Calculated properties

r2SCAN+rVV10 gives the band of the O-H stretch of OH bonded to Si (3 modes per cell) at the reacting site before the step O-H* + HfCl4 → O-HfCl3* + HCl on Si(100)-(2×1), with one OH and one H on each dimer, and every OH on the same side of the row (1.2 nm² cell) a mean length of the stretching bonds of 0.963 Å and a Cartesian force constant between the bond's two atoms (along the bond) of 49.2 eV/Å².
rev-vdW-DF2 gives the band of the symmetric C-H stretch of CH3 bonded to N (3 modes per cell) at the reacting site before the step O-H* + O-Hf(NEtMe)3* → (O)2Hf(NEtMe)2* + HNEtMe (earlier: Hf(NEtMe)4 binds at O-H and loses NEtMe as HNEtMe) on amorphous SiO2 surface model (OH coverage = 4.1 nm⁻²) (A_cell = 1.5 nm²) (remark: one small patch, and a learned potential made the glass) a mean length of the stretching bonds of 1.109 Å.